DFT results

We ran DFT-HSE06 on rhombohedral CsSbO₃ (R3̄) and found that its calculated minimum vertical gap between the valence and conduction bands is 4.28 eV.

We ran DFT-HSE06 on Tl3ICl2 (P4/mmm) and found that its calculated minimum vertical gap between the valence and conduction bands is 2.48 eV.

When monoclinic ThS₂Cl₂ (C2/m) is calculated with HSE06+D3, the calculated minimum vertical gap between the valence and conduction bands is 2.95 eV, the crystallographic density Dx is 4.53 g/cc and the E_hull (compound itself excluded from the hull) is 78 meV per atom.

We ran HSE06+D3 on hexagonal AlB₂N₃ (P6̄2m) and found that its calculated minimum vertical gap between the valence and conduction bands is 4.00 eV, its crystallographic density Dx is 2.15 g/cc and its E_hull (compound itself excluded from the hull) is 395 meV per atom.

We ran HSE06+D3 on rhombohedral NaN₃ (R3̄m) and found that its calculated minimum vertical gap between the valence and conduction bands is 5.89 eV, its crystallographic density Dx is 1.91 g/cc and its E_hull (compound itself excluded from the hull) is -42 meV per atom. As measured, NaN3 (R-3m) has a density of 1.8475 g/cm³ (298 K).

We ran DFT-r2SCAN on tetragonal SrMg₃SnSbF (P4/nmm) and found that its calculated minimum vertical gap between the valence and conduction bands is 0.84 eV.

When tetragonal CuScTe₂ (I4̄2d) is calculated with DFT-HSE06, the calculated minimum vertical gap between the valence and conduction bands is 1.99 eV.

We ran DFT-r2SCAN on rhombohedral RhF₃ (R3̄c) and found that its calculated minimum vertical gap between the valence and conduction bands is 1.51 eV.